Relaxed structures from a DFT study of these cases:
- an O vacancy with added H near the interface of monoclinic HfO2(001) on amorphous SiO2
- an O vacancy near the interface of monoclinic HfO2(001) on amorphous SiO2

They can include metastable forms and reference structures, such as a clean host or a free molecule. Learned potentials proposed many of the starting structures, and made any amorphous part.

A periodic cell (HHf50O177Si39, charge +2, net moment 1 μB), relaxed in r2SCAN:
267
Lattice="11.4649 0 0 0.1224 11.5557 0 0 0 26.6217" pbc="T T T"
O 10.495 1.85 0.114
O 0.538 4.086 0.051
O 2.896 8.643 0.093
O 7.954 8.842 0.105
O 3.454 11.328 0.087
O 1.18 6.744 0.201
O 6.185 4.157 0.296
O 2.804 2.305 0.513
O 9.662 5.315 0.517
O 0.608 9.329 0.508
O 7.465 0.271 0.628
Hf 5.697 11.409 0.666
O 5.477 7.023 0.764
Hf 3.565 6.788 0.955
Hf 10.019 9.025 0.968
Hf 0.799 2.245 1.209
Hf 7.791 4.501 1.23
Hf 9.144 0.789 1.4
Hf 4.751 3.193 1.357
Hf 2.432 10.109 1.539
Hf 0.157 5.593 1.564
Hf 6.853 8.001 1.664
O 1.217 0.325 1.784
O 8.339 2.699 1.824
O 3.651 4.902 1.761
O 5.894 9.745 1.903
O 10.667 7.368 2.007
O 5.508 1.47 2.365
O 10.167 10.704 2.427
O 0.949 3.789 2.537
O 7.782 6.182 2.454
O 3.328 8.379 2.578
O 10.848 1.762 2.746
O 8.647 8.688 2.727
O 6.334 4.042 2.822
O 1.719 6.292 2.807
O 3.891 10.984 2.775
O 3.573 2.858 3.23
O 10.354 5.123 3.225
O 8.166 0.564 3.293
O 1.276 9.746 3.274
O 5.926 7.596 3.5
Hf 0.25 0.013 3.646
Hf 7.182 2.31 3.669
Hf 2.666 4.63 3.672
Hf 9.538 6.985 3.694
Hf 4.881 9.367 3.736
Hf 4.019 1.067 4.013
Hf 10.906 3.366 4.134
Hf 6.364 5.706 4.148
Hf 1.817 7.948 4.114
Hf 8.719 10.318 4.098
O 1.983 0.787 4.421
O 8.901 3.033 4.525
O 4.367 5.403 4.482
O 6.709 10.037 4.48
O 11.271 7.573 4.573
O 5.911 1.325 5.047
O 1.351 3.644 5.095
O 8.261 5.941 5.102
O 10.601 10.554 5.087
O 3.696 8.256 5.17
O 11.19 1.475 5.343
O 6.647 3.795 5.386
O 2.108 6.093 5.406
O 8.999 8.406 5.377
O 4.421 10.736 5.353
O 3.646 2.063 5.911
O 10.547 4.418 5.945
O 1.419 8.999 5.923
O 8.339 11.341 5.95
O 6.01 6.625 6.054
Hf 1.644 1.736 6.264
Hf 8.536 4.077 6.316
Hf 3.985 6.382 6.349
Hf 10.91 8.655 6.325
Hf 6.339 10.988 6.28
Hf 9.97 0.433 6.728
Hf 5.369 2.764 6.695
Hf 0.828 5.081 6.742
Hf 3.166 9.669 6.736
Hf 7.75 7.381 6.753
O 4.441 4.555 7.141
O 6.798 9.166 7.132
O 2.194 11.451 7.073
O 9.076 2.279 7.197
O 11.38 6.881 7.23
O 6.303 1.079 7.686
O 1.711 3.384 7.695
O 8.632 5.703 7.728
O 10.957 10.298 7.714
O 4.093 7.98 7.791
O 0.171 1.305 7.937
O 4.857 10.551 7.941
O 7.086 3.655 7.988
O 2.509 5.945 8.024
O 9.419 8.248 8.043
O 4.345 2.441 8.547
O 2.064 9.288 8.508
O 8.912 0.096 8.587
O 11.179 4.72 8.601
O 6.739 7.077 8.693
Hf 7.955 1.885 8.887
Hf 3.397 4.23 8.945
Hf 5.778 8.857 8.949
Hf 1.144 11.087 8.893
Hf 10.273 6.541 8.996
Hf 4.793 0.612 9.278
Hf 0.263 2.92 9.297
Hf 7.15 5.238 9.375
Hf 2.64 7.555 9.413
Hf 9.502 9.835 9.416
O 2.797 0.227 9.672
O 7.505 9.593 9.801
O 5.172 4.893 9.883
O 0.601 7.095 9.933
O 9.716 2.268 10.027
O 6.676 0.866 10.297
O 2.08 3.206 10.259
O 9.015 5.416 10.291
O 11.372 10.034 10.347
O 4.527 7.749 10.411
O 0.548 1.063 10.45
O 7.396 3.338 10.537
O 5.22 10.259 10.53
O 2.913 5.612 10.599
O 9.76 7.946 10.724
O 4.394 1.628 11.082
O 2.211 8.86 11.066
O 11.293 3.845 11.244
O 9.124 11.049 11.291
Hf 2.393 1.188 11.461
Hf 0.246 8.247 11.532
Hf 10.33 0.879 11.62
Hf 9.234 3.814 11.576
Hf 4.784 5.936 11.624
O 6.794 6.166 11.552
Hf 7.128 10.543 11.641
Hf 6.189 2.26 11.802
Hf 3.921 9.495 11.906
Hf 1.602 4.61 11.979
O 1.528 6.864 12.432
Hf 8.45 7.122 12.414
O 3.013 11.146 12.398
O 7.665 8.892 12.451
O 5.056 3.835 12.567
O 2.537 2.871 12.79
O 0.445 0.436 12.881
O 7.168 0.777 12.976
O 9.439 5.149 13.04
O 4.015 7.748 13.021
O 7.821 3.11 13.061
O 5.513 10.529 13.07
O 3.326 5.393 13.221
O 10.586 7.287 13.186
Si 2.725 6.871 13.524
O 4.729 1.571 13.648
Si 3.969 3.073 13.56
O 0.515 4.883 13.603
O 9.624 1.27 13.695
Si 8.087 1.776 13.922
Si 10.682 5.763 13.928
O 1.259 9.578 13.951
Si 4.983 0.016 14.246
Si 0.703 11.122 14.212
H 9.899 0.548 14.346
O 8.053 6.974 14.357
O 3.857 10.846 14.942
O 10.663 10.85 14.87
O 2.158 7.311 14.976
O 3.714 3.491 15.053
O 1.436 0.302 15.362
Si 1.394 8.675 15.369
O 5.99 0.217 15.481
O 7.857 1.878 15.503
O 10.486 5.566 15.519
O 8.775 9.148 15.67
Si 8.087 7.656 15.803
O 11.335 8.545 15.856
Si 10.223 9.721 16.018
Si 2.774 11.052 16.103
Si 6.587 1.385 16.425
O 6.601 7.814 16.38
O 2.214 9.562 16.445
O 5.626 2.659 16.637
Si 4.288 3.57 16.552
O 4.556 5.134 16.796
O 8.887 6.856 16.98
Si 10.195 5.913 17.082
O 3.235 0.318 17.331
O 3.138 2.975 17.51
O 10.282 10.416 17.452
O 4.401 7.716 17.618
O 11.45 6.725 17.698
O 6.996 0.761 17.843
Si 5.916 8.303 17.751
O 6.133 9.893 17.832
Si 4.032 6.163 17.938
O 9.994 4.663 18.131
O 2.452 6.004 18.074
Si 2.878 1.588 18.294
O 1.332 1.452 18.689
Si 1.096 6.41 18.827
Si 6.89 10.981 18.765
O 6.517 7.697 19.138
Si 9.979 10.529 19.051
O 4.812 5.703 19.272
O 8.367 10.515 19.262
O 3.912 1.551 19.509
O 10.53 0.336 19.568
Si 10.637 4.365 19.63
O 0.568 5.18 19.725
O 1.353 7.719 19.713
O 10.703 9.307 19.83
Si 0.232 1.406 19.884
O 10.944 2.818 19.913
Si 6.025 6.447 20.04
O 5.871 11.231 19.991
O 7.271 5.463 20.27
Si 0.67 8.928 20.51
O 1.712 10.18 20.466
Si 4.723 0.744 20.648
O 9.692 4.854 20.842
O 1.044 1.029 21.253
O 5.713 1.778 21.376
Si 8.237 5.011 21.488
O 5.411 6.86 21.489
O 3.564 0.058 21.575
Si 2.091 11.28 21.616
O 5.158 4.233 21.982
O 7.673 3.583 22.069
O 0.46 8.513 22.062
Si 6.168 3.006 22.299
Si 4.999 5.735 22.578
O 8.247 6.176 22.641
O 3.515 5.865 23.139
O 1.647 10.63 23.052
Si 0.702 9.336 23.432
O 6.017 2.422 23.815
O 5.982 5.851 23.86
Si 7.39 6.602 23.967
O 10.74 9.786 24.014
O 7.137 8.171 24.24
O 10.13 0.699 24.338
O 11.207 2.995 24.418
O 1.729 4.623 24.37
O 8.257 10.447 24.522
O 3.516 1.428 24.577
Si 3.225 5.157 24.573
O 1.339 8.402 24.589
O 10.745 5.528 24.749
Si 9.787 10.78 24.827
Si 4.809 2.412 24.866
O 4.174 3.885 24.933
Si 0.336 4.357 25.057
Si 11.085 1.622 25.209
O 8.167 6.025 25.277
Si 7.273 9.407 25.289
O 1.124 1.096 25.691
O 3.45 6.189 25.741
O 5.935 10.175 25.732
Si 9.701 6.226 25.759
Si 2.764 1.1 25.973
O 10.152 7.734 26.014
Si 1.394 8.225 26.186
O 5.236 1.82 26.341
O 9.966 10.788 26.45

A periodic cell (HHf50O177Si39, charge +2, net moment 1 μB), relaxed in r2SCAN:
267
Lattice="11.4649 0 0 0.1224 11.5557 0 0 0 26.6217" pbc="T T T"
O 10.496 1.851 0.125
O 0.537 4.09 0.06
O 2.893 8.645 0.097
O 7.953 8.838 0.114
O 3.453 11.329 0.09
O 1.176 6.747 0.197
O 6.195 4.157 0.303
O 2.808 2.305 0.523
O 9.662 5.323 0.521
O 0.608 9.331 0.512
O 7.469 0.262 0.667
Hf 5.697 11.409 0.682
O 5.47 7.013 0.802
Hf 3.553 6.789 0.965
Hf 10.019 9.03 0.975
Hf 0.803 2.251 1.217
Hf 7.797 4.503 1.242
Hf 9.151 0.794 1.421
Hf 4.76 3.198 1.367
Hf 2.433 10.116 1.543
Hf 0.157 5.599 1.57
Hf 6.855 8 1.679
O 1.213 0.327 1.786
O 8.344 2.703 1.84
O 3.644 4.895 1.754
O 5.892 9.74 1.907
O 10.662 7.371 2.012
O 5.519 1.476 2.385
O 10.171 10.708 2.44
O 0.95 3.797 2.544
O 7.79 6.184 2.47
O 3.334 8.389 2.583
O 8.648 8.698 2.74
O 10.852 1.771 2.754
O 6.336 4.05 2.828
O 1.731 6.306 2.795
O 3.9 10.996 2.772
O 3.587 2.868 3.244
O 10.361 5.131 3.24
O 8.194 0.581 3.337
O 1.282 9.756 3.283
O 5.953 7.614 3.532
Hf 0.248 0.019 3.652
Hf 7.186 2.32 3.687
Hf 2.67 4.636 3.667
Hf 9.535 6.99 3.705
Hf 4.888 9.376 3.744
Hf 4.03 1.072 4.023
Hf 10.902 3.372 4.146
Hf 1.821 7.956 4.114
Hf 8.718 10.318 4.12
Hf 6.371 5.706 4.162
O 1.985 0.81 4.409
O 8.904 3.046 4.542
O 4.367 5.431 4.466
O 6.708 10.08 4.478
O 11.273 7.583 4.573
O 5.928 1.325 5.073
O 1.354 3.654 5.096
O 8.268 5.943 5.127
O 10.608 10.559 5.103
O 3.699 8.265 5.173
O 11.186 1.474 5.348
O 6.65 3.797 5.385
O 2.106 6.107 5.394
O 8.993 8.409 5.381
O 4.413 10.745 5.354
O 3.656 2.052 5.923
O 1.421 8.999 5.93
O 10.55 4.405 5.977
O 8.354 11.285 6.031
O 6.009 6.599 6.077
Hf 1.654 1.757 6.244
Hf 3.983 6.388 6.343
Hf 10.906 8.674 6.321
Hf 6.335 11.001 6.302
Hf 8.534 4.062 6.351
Hf 5.396 2.761 6.719
Hf 0.826 5.117 6.735
Hf 3.166 9.679 6.733
Hf 9.976 0.444 6.755
Hf 7.744 7.379 6.763
O 2.166 11.457 7.049
O 4.408 4.545 7.107
O 6.746 9.141 7.096
O 9.045 2.242 7.197
O 11.369 6.907 7.229
O 6.329 1.077 7.727
O 1.709 3.407 7.69
O 10.962 10.28 7.748
O 8.643 5.697 7.765
O 4.077 7.991 7.788
O 0.172 1.341 7.927
O 4.843 10.566 7.932
O 7.055 3.66 7.974
O 2.506 5.968 8.012
O 9.395 8.249 8.039
O 2.062 9.318 8.531
O 4.351 2.457 8.554
O 11.232 4.788 8.61
O 9.076 0.175 8.744
O 6.754 7.099 8.712
Hf 3.403 4.248 8.925
Hf 5.749 8.854 8.936
Hf 1.156 11.127 8.863
Hf 8.029 1.925 9.001
Hf 10.259 6.557 8.998
Hf 4.819 0.623 9.275
Hf 0.297 2.965 9.252
Hf 7.144 5.227 9.371
Hf 2.623 7.565 9.414
Hf 9.463 9.8 9.432
O 2.79 0.276 9.626
O 7.472 9.688 9.699
O 5.137 4.969 9.814
O 0.581 7.145 9.935
O 6.673 0.849 10.331
O 2.078 3.222 10.257
O 0.52 1.107 10.422
O 8.98 5.544 10.402
O 4.496 7.763 10.409
O 7.304 3.403 10.535
O 11.357 10.202 10.476
O 5.187 10.257 10.519
O 2.871 5.62 10.592
O 9.77 8.004 10.711
O 9.333 1.864 10.806
O 4.383 1.631 11.069
O 2.185 8.846 11.099
O 11.233 3.831 11.16
Hf 2.41 1.198 11.431
O 9.107 10.671 11.439
Hf 9.203 3.817 11.506
Hf 10.445 0.421 11.574
Hf 4.757 5.92 11.611
O 6.747 6.079 11.553
Hf 0.243 8.23 11.574
Hf 7.092 10.497 11.641
Hf 6.199 2.232 11.814
Hf 3.923 9.47 11.911
Hf 1.57 4.584 11.952
O 7.353 8.7 12.275
O 3 11.134 12.333
O 1.49 6.824 12.445
Hf 8.398 7.06 12.351
O 5.022 3.86 12.481
O 2.525 2.857 12.789
O 0.475 0.43 12.96
O 7.313 0.719 12.955
O 3.986 7.7 13.019
O 7.704 3.12 13.056
O 9.383 5.078 13.056
O 10.553 7.226 13.149
O 5.486 10.567 13.084
O 3.275 5.342 13.221
O 9.76 1.656 13.443
Si 3.971 3.121 13.518
Si 2.697 6.828 13.529
O 4.798 1.628 13.598
O 0.452 4.806 13.558
Si 8.148 1.796 13.862
Si 10.635 5.707 13.907
O 1.248 9.563 13.967
Si 4.972 0.078 14.239
H 10.41 1.713 14.154
O 8.046 6.97 14.314
Si 0.627 11.08 14.278
O 10.563 10.812 14.794
O 3.785 11.026 14.921
O 3.776 3.489 15.033
O 2.125 7.271 14.977
Si 1.396 8.652 15.381
O 1.304 0.233 15.489
O 6.001 0.253 15.457
O 7.996 1.799 15.458
O 10.495 5.524 15.507
O 8.754 9.105 15.667
Si 8.077 7.614 15.778
O 11.339 8.564 15.883
Si 10.19 9.724 15.983
Si 2.74 11.054 16.134
Si 6.68 1.391 16.378
O 6.596 7.769 16.372
O 2.295 9.514 16.415
Si 4.386 3.572 16.519
O 5.766 2.712 16.562
O 4.596 5.142 16.781
O 8.878 6.803 16.949
Si 10.197 5.88 17.069
O 3.204 0.277 17.388
O 10.257 10.436 17.412
O 3.257 2.94 17.475
O 4.411 7.714 17.626
O 11.455 6.695 17.678
Si 5.933 8.287 17.745
O 7.039 0.757 17.804
O 6.181 9.876 17.811
Si 4.046 6.156 17.927
O 10.001 4.637 18.128
O 2.463 5.99 18.055
Si 2.917 1.6 18.302
O 1.363 1.56 18.689
Si 6.923 10.983 18.738
Si 1.104 6.391 18.809
Si 10.004 10.54 19.017
O 6.526 7.684 19.137
O 4.817 5.688 19.265
O 8.396 10.535 19.262
O 10.587 0.338 19.518
O 3.938 1.567 19.527
Si 10.641 4.358 19.634
O 0.58 5.162 19.709
O 1.353 7.701 19.699
O 10.728 9.314 19.791
Si 0.261 1.423 19.875
O 10.931 2.813 19.949
Si 6.027 6.433 20.037
O 5.893 11.242 19.952
O 7.271 5.449 20.271
Si 0.682 8.922 20.491
O 1.738 10.162 20.451
Si 4.753 0.737 20.647
O 9.698 4.871 20.838
O 1.077 1.016 21.232
O 5.744 1.755 21.396
Si 8.243 5.013 21.491
O 5.409 6.844 21.484
O 3.593 0.034 21.561
Si 2.117 11.263 21.599
O 5.167 4.216 21.987
O 0.457 8.52 22.047
O 7.687 3.584 22.08
Si 6.185 2.997 22.311
Si 5.003 5.72 22.578
O 8.248 6.184 22.637
O 1.665 10.621 23.037
O 3.522 5.85 23.144
Si 0.708 9.338 23.421
O 6.029 2.425 23.831
O 5.989 5.846 23.858
Si 7.392 6.605 23.966
O 10.75 9.799 24.008
O 7.13 8.172 24.248
O 10.128 0.705 24.348
O 11.205 3.001 24.428
O 1.738 4.619 24.386
O 8.264 10.44 24.529
O 3.525 1.433 24.587
Si 3.234 5.157 24.586
O 1.338 8.406 24.586
O 10.754 5.536 24.756
Si 9.794 10.781 24.832
Si 4.82 2.413 24.88
O 4.184 3.887 24.952
Si 0.34 4.361 25.066
Si 11.084 1.627 25.218
O 8.173 6.029 25.273
Si 7.276 9.407 25.299
O 1.127 1.103 25.694
O 3.458 6.198 25.745
O 5.942 10.184 25.743
Si 9.705 6.233 25.762
Si 2.766 1.104 25.979
O 10.154 7.742 26.016
Si 1.391 8.229 26.185
O 5.245 1.82 26.356
O 9.969 10.79 26.456

A periodic cell (HHf50O177Si39, charge +1), relaxed in r2SCAN:
267
Lattice="11.4649 0 0 0.1224 11.5557 0 0 0 26.6217" pbc="T T T"
O 0.555 4.083 0.033
O 10.502 1.837 0.088
O 2.888 8.65 0.083
O 7.944 8.853 0.115
O 3.459 11.324 0.089
O 1.188 6.731 0.206
O 6.125 4.17 0.294
O 2.783 2.297 0.5
O 9.654 5.28 0.541
O 0.59 9.307 0.504
O 7.454 0.254 0.612
O 5.468 7.011 0.741
Hf 5.68 11.406 0.669
Hf 3.557 6.78 0.927
Hf 9.998 9.015 0.97
Hf 0.785 2.23 1.209
Hf 7.743 4.493 1.222
Hf 9.125 0.79 1.389
Hf 4.71 3.191 1.377
Hf 2.404 10.096 1.543
Hf 0.133 5.579 1.572
O 3.596 4.902 1.745
Hf 6.819 7.999 1.671
O 1.194 0.315 1.78
O 8.294 2.686 1.792
O 5.834 9.731 1.879
O 10.631 7.354 2.003
O 5.46 1.443 2.357
O 10.123 10.688 2.397
O 0.9 3.769 2.531
O 7.74 6.162 2.451
O 3.278 8.346 2.558
O 10.809 1.74 2.734
O 8.608 8.666 2.724
O 6.284 4.018 2.813
O 1.656 6.267 2.831
O 3.837 10.957 2.793
O 3.515 2.84 3.219
O 10.323 5.113 3.229
O 8.135 0.556 3.278
O 1.228 9.726 3.26
O 5.878 7.577 3.49
Hf 0.322 11.547 3.648
Hf 7.126 2.284 3.669
Hf 2.602 4.613 3.689
Hf 9.487 6.961 3.7
Hf 4.818 9.342 3.746
Hf 3.956 1.049 4.022
Hf 10.844 3.347 4.137
Hf 1.76 7.929 4.117
Hf 8.652 10.299 4.089
Hf 6.306 5.683 4.152
O 1.922 0.75 4.436
O 6.636 10.037 4.444
O 8.835 3.039 4.486
O 4.307 5.381 4.466
O 11.214 7.547 4.575
O 5.847 1.305 5.032
O 1.289 3.626 5.095
O 8.201 5.92 5.106
O 10.532 10.543 5.055
O 3.623 8.243 5.151
O 11.135 1.461 5.35
O 6.576 3.769 5.387
O 2.049 6.069 5.415
O 8.933 8.377 5.38
O 4.353 10.713 5.368
O 3.572 2.044 5.893
O 10.469 4.378 5.944
O 1.341 8.993 5.916
O 8.26 11.276 5.931
O 5.938 6.571 6.043
Hf 1.577 1.711 6.292
Hf 8.458 4.037 6.328
Hf 10.837 8.603 6.34
Hf 6.261 10.949 6.291
Hf 3.913 6.337 6.356
Hf 9.885 0.404 6.705
Hf 5.293 2.729 6.704
Hf 3.071 9.657 6.747
Hf 0.745 5.042 6.762
Hf 7.678 7.333 6.769
O 8.918 2.206 7.096
O 4.327 4.506 7.136
O 6.653 9.094 7.067
O 2.151 11.463 7.132
O 11.324 6.852 7.245
O 6.171 1.03 7.666
O 1.623 3.333 7.711
O 3.958 7.946 7.739
O 10.866 10.259 7.678
O 8.544 5.637 7.756
O 0.067 1.258 7.982
O 6.989 3.602 8.013
O 2.414 5.893 8.043
O 9.342 8.167 8.042
O 4.751 10.508 7.975
O 8.798 0.07 8.512
O 4.212 2.384 8.529
O 1.958 9.278 8.526
O 11.122 4.686 8.576
O 6.622 7.016 8.665
Hf 7.875 1.852 8.887
Hf 5.617 8.777 8.907
Hf 3.284 4.175 8.966
Hf 1.045 11.106 8.962
Hf 10.207 6.472 9.066
Hf 4.669 0.587 9.308
Hf 9.425 9.823 9.323
Hf 0.127 2.87 9.361
Hf 7.101 5.195 9.411
Hf 2.414 7.51 9.394
O 7.392 9.502 9.63
O 2.698 0.13 9.823
O 9.578 2.489 9.783
O 5.063 4.901 9.814
O 0.476 7.06 9.976
O 6.558 0.858 10.27
O 1.977 3.134 10.312
O 4.323 7.742 10.332
O 11.223 10.092 10.276
O 8.933 5.403 10.384
O 0.42 0.97 10.625
O 7.275 3.326 10.628
O 2.787 5.586 10.639
O 5.132 10.173 10.582
O 9.618 7.958 10.791
O 4.267 1.694 11.066
O 11.187 3.996 11.149
O 2.007 8.857 11.11
O 8.944 11.003 11.095
Hf 7.1 10.389 11.43
Hf 4.709 5.948 11.536
O 6.689 6.176 11.471
Hf 2.307 1.19 11.609
Hf 9.183 3.548 11.566
Hf 6.027 2.201 11.828
Hf 11.507 8.222 11.77
Hf 3.688 9.419 11.832
Hf 1.449 4.594 11.965
Hf 10.635 11.54 12.056
H 10.131 2.014 12.256
Hf 8.357 7.051 12.372
O 7.35 8.758 12.409
O 5.083 4.002 12.467
O 3.341 11.205 12.513
O 1.472 6.857 12.676
O 6.077 0.099 12.815
O 2.542 2.991 12.815
O 11.041 9.783 12.838
O 4.009 7.694 12.948
O 7.757 2.419 13.048
O 0.814 0.576 13.141
O 9.181 4.806 13.124
O 10.43 6.915 13.105
O 3.326 5.327 13.312
Si 3.906 3.535 13.558
O 0.381 4.671 13.612
Si 2.767 6.847 13.63
O 9.208 0.335 13.725
O 4.785 1.98 13.708
Si 10.475 5.441 13.913
Si 5.363 0.549 14.183
O 1.866 9.73 14.223
Si 8.297 1.482 14.264
O 8.139 6.996 14.377
Si 1.176 11.239 14.462
O 6.762 0.9 15.069
O 3.783 3.675 15.141
O 2.541 7.364 15.146
O 4.689 11.134 15.151
O 2.13 0.461 15.414
O 11.304 11.024 15.353
O 10.313 5.236 15.514
O 9.4 9.035 15.475
Si 1.963 8.819 15.59
O 8.506 2.239 15.732
Si 8.451 7.728 15.771
Si 10.692 9.739 16.136
O 0.489 8.696 16.215
Si 3.421 11.218 16.195
Si 7.078 1.877 16.462
O 5.986 3.044 16.501
Si 4.534 3.815 16.539
O 7.035 8.082 16.453
O 2.948 9.703 16.547
O 4.725 5.393 16.736
Si 10.322 5.757 17.044
O 9.184 6.901 16.988
O 0.319 6.355 17.389
O 3.737 0.522 17.477
O 3.559 3.167 17.636
O 4.757 7.893 17.638
O 10.258 10.2 17.605
O 7.076 1.02 17.8
Si 6.268 8.479 17.798
O 6.412 10.085 17.832
Si 4.303 6.37 17.956
O 10.055 4.682 18.263
O 2.743 6.278 18.266
Si 3.197 1.78 18.374
O 1.617 1.632 18.63
Si 1.217 6.453 18.723
Si 7.029 11.244 18.765
Si 10.079 10.696 19.119
O 5.159 5.806 19.2
O 6.792 7.869 19.226
O 10.794 0.494 19.326
O 8.49 10.924 19.372
O 1.066 7.872 19.454
O 4.019 1.793 19.744
Si 10.801 4.433 19.718
O 0.71 5.297 19.73
Si 0.488 1.502 19.799
O 5.932 11.408 19.923
O 11.207 2.905 19.976
Si 6.281 6.573 20.068
O 10.676 9.596 20.14
O 7.515 5.586 20.338
Si 0.672 8.994 20.517
O 1.843 10.132 20.459
Si 4.83 0.831 20.75
O 9.879 4.859 20.98
O 1.223 1.013 21.174
O 5.538 6.893 21.485
O 3.69 0.02 21.595
O 5.874 1.743 21.557
Si 8.405 5.059 21.584
Si 2.212 11.246 21.596
O 5.263 4.245 21.928
O 0.597 8.456 22.046
O 7.781 3.64 22.132
Si 6.278 3.06 22.379
Si 5.07 5.742 22.533
O 8.364 6.204 22.752
O 1.706 10.617 23.024
O 3.573 5.86 23.069
Si 0.756 9.32 23.408
O 6.026 5.823 23.838
O 6.079 2.558 23.915
O 10.778 9.788 23.945
Si 7.41 6.6 24.023
O 10.149 0.689 24.315
O 1.695 4.748 24.322
O 7.123 8.162 24.271
O 11.283 2.972 24.395
Si 3.219 5.208 24.522
O 8.286 10.414 24.493
O 3.549 1.435 24.575
O 1.349 8.392 24.589
O 10.682 5.473 24.754
Si 9.818 10.757 24.793
Si 4.811 2.459 24.895
O 4.107 3.902 24.91
Si 0.343 4.361 25.045
Si 11.111 1.603 25.19
Si 7.28 9.419 25.296
O 8.123 6.011 25.364
O 1.139 1.05 25.663
O 3.464 6.249 25.678
O 5.943 10.201 25.706
Si 9.682 6.195 25.791
Si 2.774 1.091 25.963
O 10.137 7.706 26.009
Si 1.389 8.213 26.188
O 5.217 1.841 26.361
O 9.982 10.763 26.414
